Simulation summary

| compound | symmetry | method | remark | result |
|---|---|---|---|---|
| Ga2SbBi | No. 122 | PET-OMAD-S (machine-learned potential) | - | bulk modulus B0 43 GPa |
| TaIrCoAl | No. 99 | MS-B86bl | - | E_form -0.61 eV atom⁻¹ |
| Ca2FeWO6 | No. 225 | r²SCAN | - | magnetization M 0.40 μ_B/atom |
| Pb3HgSTe3 | No. 160 | PBEsol | doubtful: the gap is so narrow that the bands may be crossed or inverted | calculated energy band gap 0.08 eV |